{"formula": "PdBrCl3", "sg": "P1, No. 1", "xc": "r²SCAN+rVV10", "ΔH_f [eV atom⁻¹]": -0.48}
{"formula": "C16H13IOSe", "sg": "P-1, No. 2", "xc": "r²SCAN+rVV10", "ΔH_f [eV atom⁻¹]": 0.01}
{"formula": "Sr6Bi2PI3", "sg": "C2/m", "xc": "r²SCAN+rVV10", "ΔH_f [eV atom⁻¹]": -1.53}
{"formula": "Sc4MnGa3", "sg": "R-3m", "xc": "r²SCAN", "ΔH_f [eV atom⁻¹]": -0.51}
{"formula": "SrPb2Br6", "sg": "R-3m", "xc": "r²SCAN+rVV10", "ΔH_f [eV atom⁻¹]": -1.46}
{"formula": "Zr9Re4P", "sg": "P6_3/mmc, No. 194", "xc": "r²SCAN", "ΔH_f [eV atom⁻¹]": -0.45}
{"formula": "Ra2HoCu2CoO7", "sg": "Pmmm, No. 47", "xc": "r²SCAN+U", "ΔH_f [eV atom⁻¹]": -2.13}
{"formula": "ordered Hf0.5Zr0.5Nb2", "sg": "F-43m, No. 216", "xc": "r²SCAN", "ΔH_f [eV atom⁻¹]": 0.06}
{"formula": "LaCuGa", "sg": "Pnma, No. 62", "xc": "r²SCAN", "ΔH_f [eV atom⁻¹]": -0.50}
{"formula": "Sr2CaSb2", "sg": "P-3m1, No. 164", "xc": "r²SCAN+rVV10", "ΔH_f [eV atom⁻¹]": -1.18}
{"formula": "Rb2Pu2ZrS6", "sg": "C2/m, No. 12", "xc": "r²SCAN+rVV10", "ΔH_f [eV atom⁻¹]": -1.92}
{"formula": "K2RuONI5", "sg": "Pnma, No. 62", "xc": "r²SCAN+rVV10", "ΔH_f [eV atom⁻¹]": -0.84}
{"formula": "TlAgHgCl5", "sg": "C2/c, No. 15", "xc": "r²SCAN+rVV10", "ΔH_f [eV atom⁻¹]": -0.80}
{"formula": "KBi4F13", "sg": "I-4", "xc": "r²SCAN", "ΔH_f [eV atom⁻¹]": -2.69}
{"formula": "Cu3P11", "sg": "Cm, No. 8", "xc": "r²SCAN", "ΔH_f [eV atom⁻¹]": -0.13}
{"formula": "Pt5GaP", "sg": "P4/mmm", "xc": "r²SCAN", "ΔH_f [eV atom⁻¹]": -0.50}
{"formula": "La2Ru2Sn", "sg": "C2/c, No. 15", "xc": "r²SCAN", "ΔH_f [eV atom⁻¹]": -0.48}
{"formula": "CsNaPtAs2", "sg": "Cmcm, No. 63", "xc": "r²SCAN+rVV10", "ΔH_f [eV atom⁻¹]": -0.60}
{"formula": "CuZn2AlS4", "sg": "I-42m, No. 121", "xc": "r²SCAN", "ΔH_f [eV atom⁻¹]": -0.98}
{"formula": "Li2MnGeCl6", "sg": "R3", "xc": "r²SCAN+U", "ΔH_f [eV atom⁻¹]": -1.54}
{"formula": "LiSnF3", "sg": "R3m, No. 160", "xc": "r²SCAN", "ΔH_f [eV atom⁻¹]": -2.70}
{"formula": "ZrFe4Zn", "sg": "F-43m, No. 216", "xc": "r²SCAN", "ΔH_f [eV atom⁻¹]": -0.06}
{"formula": "CuInSn2", "sg": "R3m", "xc": "r²SCAN", "ΔH_f [eV atom⁻¹]": 0.10}
{"formula": "LaPdIrO6", "sg": "P-31c, No. 163", "xc": "r²SCAN", "ΔH_f [eV atom⁻¹]": -1.54}
{"formula": "Sc5Pd2Ga5", "sg": "Immm, No. 71", "xc": "r²SCAN", "ΔH_f [eV atom⁻¹]": -0.75}
{"formula": "KLi2BiCl6", "sg": "R-3, No. 148", "xc": "r²SCAN+rVV10", "ΔH_f [eV atom⁻¹]": -1.80}
{"formula": "MnIrO4", "sg": "Cmmm", "xc": "r²SCAN+U", "ΔH_f [eV atom⁻¹]": -1.43}
{"formula": "Y4Co3Ga", "sg": "Pmm2, No. 25", "xc": "r²SCAN", "ΔH_f [eV atom⁻¹]": -0.21}
{"formula": "Ir6Ga5Al", "sg": "Immm, No. 71", "xc": "r²SCAN", "ΔH_f [eV atom⁻¹]": -0.53}
{"formula": "BaRhGe", "sg": "P4/nmm", "xc": "r²SCAN+rVV10", "ΔH_f [eV atom⁻¹]": -0.76}
{"formula": "USc2NbC4", "sg": "P2/m, No. 10", "xc": "r²SCAN", "ΔH_f [eV atom⁻¹]": -0.62}
{"formula": "Ca3Ag4Zn2", "sg": "C2/m, No. 12", "xc": "r²SCAN", "ΔH_f [eV atom⁻¹]": -0.28}